First-principles data

[DFT (PBE)] TiO2 [P6222, hexagonal], -2% isotropic strain within the (10-10) plane (remark: without LO-TO splitting): highest optical phonon frequency at Γ = 972 cm-1 [expt.: unstrained TiO2 (rutile, P42/mnm): highest zone-centre phonon 826 cm⁻¹ (single crystal, B2g mode)]
[DFT (PBEsol)] PbZrO2Se [P4/mmm, tetragonal], under 2.5 GPa pressure: softest optical mode frequency at q = 0 (negative if unstable) = -201.8 cm-1
[DFT-LDA] cubic CaRuO3 [Pm-3m]: electronic density of states near the Fermi level (within about 0.2 eV) = 0.847 states/eV per atom, spin polarization ratio near the Fermi energy = 12.80 %, maximum local spin moment = 0.504 Bohr magnetons
[GFN1-xTB (tight binding)] ordered Ga0.5Al0.5P [P3m1, trigonal]: stiffness matrix element C44 = 31.13 GPa
[DFT (PBE)] δ-WC: unit-cell parameter a = 2.924 Å, cell parameter along the c axis = 2.851 Å, density = 15.41 g cm⁻³, ⟨d_NN⟩ = 2.209 Å, minimum distance from W to its nearest neighbors = 2.209 Å, d_max from W to its first coordination shell = 2.209 Å [expt.: a = 2.9, c = 2.83 Å (hexagonal), density 15.77 g/cm³ (hexagonal, theoretical)]
[r2SCAN meta-GGA] ordered Ta1.5Nb0.5O5 [Pm, monoclinic], +3.6% equibiaxial strain in (001), other strain components zero: theoretical band gap E_g = 3.18 eV
[r2SCAN meta-GGA] MnFeTi2O6 [R3], at 3 GPa: theoretical band gap E_g = 0.28 eV
[r2SCAN meta-GGA] K2TaNbO6 [R3m]: theoretical E_g^dir = 2.423 eV
[MACE-MPA-0 (machine-learned potential)] MnFeNi2 [Pmmm, orthorhombic]: Debye temperature from elastic constants = 482.1 K
[GW (G0W0 from PBE)] cubic perovskite NaNbO3: theoretical band gap E_g = 2.64 eV [expt.: optical gap 3.29 eV (cubic, powder, polymerised gel synthesis, UV-visible absorption)]
[DFT (PBE)] PbCrO2 [P4/mmm, tetragonal]: maximum local spin moment = 3.034 Bohr magnetons
[DFT (PBEsol)] IrAgCd4Al2 [R3m], at 20 GPa: cell volume per atom = 15.3 Å3/atom